HfMo5Ge2 [P-4m2]
functional: MS-B86bl
ΔE$_f$: -0.24 eV/atom

YAgP [No. 187]
functional: r²SCAN
ΔE$_f$: -0.84 eV/atom

Li4HgN2 [R-3m]
functional: r²SCAN
ΔE$_f$: -0.38 eV/atom

Sr$_2$CoIrIn$_4$ [No. 38]
functional: PET-OMat-S (machine-learned potential)
ΔE$_f$: -0.28 eV/atom